Al2O3 (amorphous, 7.2 surface F per nm²), C atom (bonded to 3 H and Si; one of 3 alike) of intact adsorbed SiHMe3, coverage 0.90 per nm²; r²SCAN ΔSCF on r²SCAN+rVV10 geometries (remark: its lab check passed, but had no case like this; one small patch, and a learned potential made the glass; the surface is metastable, as it has a lower form); BE(C 1s) relative to E_vac of the surface prior to adsorption (single-line experimental calibration): 290.32 eV
divanadium nitride in P-31m, gallium diffusion by exchange with a vacancy, on V's site, paired with a vacancy of V; DFT-r2SCAN (remark: not checked against measurements); E_b(solute–vacancy), with E_b > 0 for attraction: 0.48 eV
intermediate complex in the ligand exchange HfI4 + BCl3 → HfClI3 + BCl2I in the gas phase, singlet, with both the old and the new bonds; ωB97X-D3(BJ); entropy relative to the separated reactants at 298 K and 1 bar: -166.5 J/(mol K); Hf–Cl distance for the extra bond between the two reactants: 2.69 Å; Mayer bond order of the additional Hf–Cl bond between the two reactants: 0.42; Hirshfeld charge of the first reactant fragment: 0.03 e
aqueous SiH2(GeH3)-GeH3 + OH⁻ reaction (Si–Ge cleavage, SiGe cluster model), 6 further explicit waters, etchant at 1 mol/L, associative path; ωB97M-V/SMD//B3LYP-D4 (remark: this method missed its lab check); ΔG of the product complex vs. separated reactants (25 °C): -59.5 kJ/mol
amorphous SiO2 with a surface Si-CH3 density of 4.1 nm⁻², C atom (in a molecule with no bond to the surface; bonded to 3 H and C; one of 2 alike) of intact adsorbed Hf(MeCp)2Me(OMe), coverage 0.69 per nm²; PBEsol ΔSCF on r²SCAN+rVV10 geometries (remark: not checked against measurements; one small patch, and a learned potential made the glass); core-level C 1s binding-energy shift (relative to C bonded to 3 H and C in gaseous Hf(MeCp)2Me(OMe)): -1.22 eV
hydroxylated (-111) face of monoclinic-phase HfO2 bearing 2.3 terminal and 2.3 bridging OH groups per square nanometer, Br atom (bonded to Si, and to Hf of the surface; one of 2 alike) of intact adsorbed SiBr4, coverage 0.76 per nm²; r²SCAN on r²SCAN+rVV10 geometries (remark: partly dissociated, with a bond stretched by over 18%; at best metastable, as a reacted form is lower); Br Bader charge (ground state): -0.62 e; q_Bader(Br) with the core hole (hole charge included): 0.04 e; ΔN_Bader of the adsorbate (core-hole state minus ground state, overestimates charge transfer): 0.22; highest minus lowest initial-state Br 3d5/2 core-level shift (CLS) among like atoms: 0.08 eV
ligand-exchange pathway from SiHCl2CH3 + Al(CH3)3 to SiHCl(CH3)2 + Al(CH3)2Cl in the gas phase; ωB97X-D3(BJ); entropy of reaction at 298 K and 1 bar: 1.7 J/(mol K); vibrational zero-point term in Δ_rH: 4.2 kJ/mol
transition state 1 in the aqueous-phase Mo–O scission of the MoO3 model cluster MoO2(OH)-OMoO2OH by H2SO4, 3 further explicit waters, etchant at 1 mol/L, its parts already together, a path on which the metal first binds the new group; at this point: Mo-O forms; ωB97M-V/SMD//B3LYP-D4; Mo–O(leaving group) Wiberg bond index: 0.71
amorphous multicomponent oxide with In, Ga and Zn cations in a mole ratio of 1:3:6, O atom (bonded to 1 In, 2 Ga and 1 Zn; 2.83 Å from the defect) at an O vacancy (charge +2; the missing O was bonded to 1 Ga and 3 Zn; nearest metals Zn at 1.7 Å, Ga at 2.3 Å, Ga at 2.6 Å, Zn at 2.8 Å and Zn at 2.8 Å); LAK on r²SCAN geometries (remark: such values missed their lab check; a learned potential made the glass; includes a lasting rearrangement of the glass); ¹⁷O quadrupole coupling C_Q (eQV_zz/h): -1.78 MHz
N diffusion along the Mo(110)/Ru(0001) coincidence interface, matched at 15:16 surface cells, rotated by 24.7°, Ru strained by 3% and 0.9%; DFT-r2SCAN (remark: this method missed its lab check; an idealized interface); segregation energy relative to the most stable site in bulk Mo (negative = favourable): -0.88 eV
rock-salt Zn0.67Mg0.33O with 2.08% Si substitution and 2.08% compensating cation vacancies (both per cation site), stress-free, one quasi-random Zn30Mg16SiO48 cell; r²SCAN+rVV10; effective number of nearest neighbors of Zn: 5.9; mean bond distance of Zn to its bonded neighbours: 2.120 Å; effective number of nearest neighbors of Mg: 5.9; mean bond distance of Mg to its bonded neighbours: 2.097 Å; effective number of nearest neighbors of Si: 5.8; mean bond distance of Si to its bonded neighbours: 1.826 Å
amorphous Si2N2O with surface concentrations [NH2] = 1.7 nm⁻², [OH] = 3.4 nm⁻² and [NH] = 3.4 nm⁻², etch step (*O)SiF3 + H2O(g) → *OH + SiF3(OH)(g) (H2O breaking the last Si-O back bond; once the site has reacted with 2 HF; the site also has a dative bond to *NH2), at the Si that starts bonded to F at 1.64, F at 1.64, F at 1.67, N at 1.74 and O at 1.77 Å, whose 1.77 Å bond breaks, 1.18 nm² cell; r²SCAN+rVV10 (remark: one patch of a glass that a learned potential made; one site of one small amorphous model; the reference surface relaxed to a lower form; the surface is metastable, as it has a lower form); zero-point vibrational energy (ZPVE) correction to the pre-reaction adsorption energy: 0.09 eV
aqueous [Hf(C10H14N2O8)(H2O)2]²⁺, square antiprismatic, singlet, ligand bound by 2 amine N and 4 carboxyl O, protonated at carboxyl O ×2; ligand, in any protonation state: ethylenediaminetetraacetate; ωB97M-V/SMD//B3LYP-D4 with no outer waters; IAO charge on Hf: 1.73 e; intrinsic atomic orbital charge on the ethylenediaminetetraacetate ligand: -0.20 e; IAO charge per coordinated H2O (avg.): 0.24 e; IAO partial charge of the most positively charged hydrogen atom: 0.456 e
amorphous multicomponent oxide with In, Ga and Zn cations in a mole ratio of 3:1:2, O atom (bonded to 1 In and 2 Ga; 2.56 Å from the defect) at an O vacancy (charge +2; the missing O was bonded to 4 In; nearest metals In at 2.3 Å, In at 2.4 Å, In at 2.5 Å, In at 2.6 Å and Ga at 3.5 Å); HSE06 on r²SCAN geometries (remark: such values missed their lab check; a learned potential made the glass); ¹⁷O quadrupole coupling C_Q (eQV_zz/h): 6.16 MHz
a shorted capacitor of wurtzite Al0.67Sc0.33N (0001) between Pt(111) electrodes, 8 cation planes thick, ordered alloy with zigzag chains of the rarer cation, fcc Pt strained to fit the film, abrupt single-domain model, with Al in place of the metal of the electrode's first plane at its top interface, polarized toward the top interface; RPBE on r²SCAN+rVV10 geometries (remark: not checked against measurements; an electrode reconstructed); ΔΦ_Bn at the top interface vs. the unmodified interface: -0.77 eV
GaN(10-10), with one NH2 on each top Ga and one H on each top N, etch step *Ga + *NH2 + HCl(g) → *Ga-Cl + NH3(g) (HCl turning NH2 into NH3; once the site has reacted with 1 HCl), 0.99 nm² cell; HSE06-D3(BJ)//r²SCAN+rVV10; calculated energy gap E_g of the thin slab with its surface states prior to the reaction: 3.58 eV; position of the slab's highest filled level prior to reaction, with the vacuum level set to zero: -6.32 eV; E_LUMO (slab, before reaction, vs. vacuum): -2.75 eV
heavily chlorine-doped GaN (P63mc, 2.78% of the nitrogen replaced, 1.2×10²¹ dopant atoms/cm³), periodic array of neutral dopants, at the undoped r2SCAN lattice, no spin-orbit coupling; DFT-r2SCAN (remark: the same calculation in HSE06 missed its lab check; the Fermi level is uncertain); E_F − E_V: 4.022 eV; energy upshift ΔE of the fundamental absorption edge: 1.997 eV
SiOₓ (amorphous, x = 1.75, cell formula Si40O70), reaction Si-Si + HBr → Si-Br + H-Si of one molecule with one Si-Si bond, at one 2.38 Å bond picked as typical, with the attacked Si bonded to 3 O and 1 Si, and the leaving Si to 3 O and 1 Si at angles of 107°, 108° and 118° to the bond; r²SCAN+rVV10 (remark: the glass is a bond-switching model); zero-point contribution to the precursor-state energy (referenced to the gas-phase molecule and pristine glass): 0.05 eV; ΔZPE of reaction (vs. free molecule + bare glass): 0.13 eV
bond-breaking step COOH* → CO2* + hydrogen adatom on ruthenium (10-15) with a preadsorbed CO density of 8.9 nm⁻², 1.35 nm² cell; RPBE//rev-vdW-DF2 (remark: the layer rearranges into a higher form than its reference, and a lower one may exist; the search may have missed a lower arrangement of the layer); E_TS − E_IS, with the adsorbed reactant as initial state: 1.61 eV; reverse barrier height, E_b,rev, from products at infinite separation on the surface: 1.42 eV; difference in gas-referenced transition-state energy between the covered and clean surfaces (covered − clean): 1.71 eV
amorphous multicomponent oxide with In, Ga and Zn cations in a mole ratio of 1:3:2, O atom (bonded to 1 In, 1 Ga and 1 Zn; 2.77 Å from the defect) at an O vacancy with one H 3.9 Å away (charge -1; as H on metal; the missing O was bonded to 1 Ga and 3 Zn; the metals nearest to the vacant site are Ga at 1.6 Å, Zn at 1.6 Å, Ga at 2.0 Å, Ga at 3.2 Å and Ga at 3.3 Å); HSE06 on r²SCAN geometries (remark: such values missed their lab check; a learned potential made the glass; it may ionize in a larger cell; metals trap two of the electrons, and in HSE06 such forms are almost never as stable as charge +1); ¹⁷O quadrupole coupling C_Q (eQV_zz/h): 4.24 MHz
gaseous FeH(CO)3, name: tricarbonylhydridoiron; binary-encounter-Bethe (BEB) theory on Hartree-Fock orbitals with an ωB97M-V threshold (remark: not checked against measurements); electron-impact ionization rate constant (Maxwellian EEDF, T_e = 2 eV): 2.8e-16 m³/s; electron-impact ionization rate constant (Maxwellian EEDF, T_e = 3 eV): 1.8e-15 m³/s; electron-impact ionization rate constant (Maxwellian EEDF, T_e = 5 eV): 1.1e-14 m³/s
adsorbate-free hexagonal-phase La2O3(0001), ordered monolayer of the sulfonic acid C12H26O3S (R-SO3H → RSO3* + H*, R = dodecyl, H* on a surface anion), 4.99 molecules per nm², 2 per cell; rev-vdW-DF2 (remark: not checked against measurements; includes a rearrangement of the surface); energy of reaction per attached molecule starting from the unfunctionalised substrate and the gas (negative if downhill): -2.63 eV; area-normalized reaction energy with respect to the uncoated substrate and the vapor (negative values favorable): -13.1 eV/nm²
gaseous ZnEt2(AsH3), name: (arsine)diethylzinc; CCSD(T)//ωB97X-D3(BJ) (remark: not checked against measurements); VIE: 8.36 eV; adiabatic ionization energy: 7.64 eV
reaction SiBr* + H* → HBr* + Si* on Si-terminated ZrSi2(021) (axes c < a < b); optB88-vdW//rev-vdW-DF2 (remark: the same calculation in rev-vdW-DF2 missed its lab check; only an estimate, as no saddle converged); energy barrier measured from the isolated adsorbed reactants: 1.77 eV